First-principles data

With DFT-r2SCAN, we obtain for Zr4Pd4LiAg3 in Imm2 (remark: doubtful: the cell and its end members may not have kept one structure) an energy of mixing from ZrPdAg and ZrPdLi in the I4mm structure of -10.05 meV/atom.